LaO6Ti2 (I-42m)
functional: vdW-DF-C09
N(E) within ~0.4 eV of E_F: 0.498 states/eV per atom